First-principles data

bare Mo(110) surface, surface Mo atom (bonded to 10 Mo, and to O and Ti of the adsorbate; 0.1 Å above the adsorbate-free surface's top heavy atom; one of 2 alike) beside intact adsorbed Ti(OMe)4, coverage 0.89 per nm² | r2SCAN ΔSCF on r2SCAN+rVV10 geometries (remark: its lab check passed, but had no case like this) | Mo 3d5/2 binding energy (referenced to the Fermi level, calibrated to one measured line): 227.79 eV | XPS chemical shift of Mo 3d5/2 from the substrate component: -0.10 eV | Mo 3d5/2 core-level shift excluding final-state screening, relative to the same line of the substrate: -0.03 eV | relaxation contribution to the Mo 3d5/2 chemical shift with respect to the substrate peak: -0.07 eV
wurtzite AlN (P63mc), carbon-gallium pair (C_N–Ga_Al), in its lowest form at each charge | DFT-HSE06 (remark: it may have changed its form; not checked against measurements) | formation energy at -2% (001) biaxial strain relative to the unstrained crystal, charge state +1, Fermi level at the valence band maximum: -10 meV
amorphous mixed oxide of indium, gallium and zinc in the atomic proportions 4:1:1, 102 O atoms, defect-free, quenched sample 7 | LAK on r2SCAN geometries (remark: such values missed their lab check; a learned potential made the glass) | all-site mean magnitude of C_Q (e²qQ/h) for ¹⁷O: 3.33 MHz | ¹⁷O QCC C_Q (mean magnitude over the 45 oxygen atoms coordinated to 3 metal centers): 4.38 MHz | ¹⁷O QCC C_Q (mean magnitude over the 57 oxygen atoms coordinated to 4 metal centers): 2.49 MHz
reaction Al(dmap)* → Al* + dmap* on Al-terminated Ni2Al3(10-11), dmap: 1-dimethylamino-2-propoxide | harmonic transition-state theory on RPBE//rev-vdW-DF2 (remark: DFT didn't follow the whole path) | lg(k_fwd/s⁻¹) at 200 °C: 5.5 | lg(k_fwd/s⁻¹) at 300 °C: 6.8 | lg(k_fwd/s⁻¹) at 400 °C: 7.7 | log10 of the site-normalized backward rate constant in s⁻¹ at unit coverages, 300 °C: 5.1
amorphous oxide of Ga and Zn in the atomic ratio 1:2, O atom (bonded to 1 Ga and 3 Zn; 3.33 Å from the defect) at interstitial H (charge +1; as a hydroxyl; nearest metals Ga at 2.2 Å, Ga at 2.4 Å, Zn at 2.5 Å, Zn at 2.7 Å and Zn at 2.9 Å) | LAK on r2SCAN geometries (remark: such values missed their lab check; a learned potential made the glass) | oxygen-17 quadrupolar coupling C_Q: -2.80 MHz
Hf on In's site near the interface of amorphous HfO2 on amorphous In3GaZn2O8, 1.5 Å into the amorphous In3GaZn2O8 from interface 1, at a site bonded to 5 O | DFT-HSE06 (remark: one site in one model; shallow levels aren't counted) | only stable charge state within the gap of amorphous In3GaZn2O8: 1 e
SiC (P63mc), Ge_Si at an a-type edge threading dislocation, 4H polytype, Burgers vector 1/3⟨11-20⟩, line along [0001], glide plane (1-100), lowest core structure found, one defect per 10.1 Å of line | DFT-r2SCAN (remark: this method missed its lab check in Si; may not be converged with the cell's size; a better reconstructed core would probably bind less) | defect–dislocation interaction energy, attraction counted as positive, Fermi energy 0.69 eV above the valence band edge: 0.69 eV | defect–dislocation interaction energy, attraction counted as positive, Fermi energy 1.38 eV above the valence band edge: 0.88 eV
amorphous oxide of In and Ga in the atomic ratio 1:5, Ga atom (bonded to 5 O; 3.57 Å from the defect) at interstitial H (charge -1; as H on metal; nearest metals Ga at 1.5 Å, Ga at 2.7 Å, Ga at 2.8 Å, Ga at 2.9 Å and Ga at 3.1 Å) | LAK on r2SCAN geometries (remark: such values missed their lab check; a learned potential made the glass; usually not the lowest form at this charge) | ⁷¹Ga quadrupolar coupling constant C_Q: 19.9 MHz
amorphous oxide of In and Zn in the atomic ratio 5:1, O atom (bonded to 2 In and 1 Zn at 1.93 to 2.11 Å), defect-free, quenched sample 3 | LAK on r2SCAN geometries (remark: such values missed their lab check; a learned potential made the glass) | oxygen-17 quadrupolar coupling C_Q: 3.26 MHz
gaseous InEt2(hmds), name: (bis(trimethylsilyl)amido)diethylindium (INCA-1) | G0W0@ωB97X-D3(BJ)//ωB97X-D3(BJ) (remark: not checked against measurements) | binding energy of occupied level 2 counted down from the HOMO, degenerate levels counted once: 9.2 eV | binding energy of occupied level 3 counted down from the HOMO, degenerate levels counted once: 9.2 eV | binding energy of occupied level 4 counted down from the HOMO, degenerate levels counted once: 10.6 eV | binding energy of occupied level 5 counted down from the HOMO, degenerate levels counted once: 11.0 eV | binding energy of occupied level 6 counted down from the HOMO, degenerate levels counted once: 11.2 eV | binding energy of occupied level 7 counted down from the HOMO, degenerate levels counted once: 11.5 eV
reaction HI* → H* + I* on Ru/Si-terminated CsCl-type RuSi(110) precovered with 5.1 I per nm², 0.97 nm² cell | optB88-vdW//rev-vdW-DF2 (remark: the same calculation in rev-vdW-DF2 missed its lab check on clean surfaces' barriers) | forward activation barrier from the adsorbed reactant: 0.26 eV
amorphous In-Ga oxide (In:Ga = 1:2), Ga atom (bonded to 5 O; 3.12 Å from the defect) at interstitial H (charge -1; as H on metal; nearest metals Ga at 1.6 Å, In at 2.1 Å, Ga at 2.8 Å, Ga at 2.8 Å and Ga at 2.8 Å) | LAK on r2SCAN geometries (remark: such values missed their lab check; a learned potential made the glass; usually not the lowest form at this charge) | ⁷¹Ga quadrupolar coupling constant C_Q: 10.9 MHz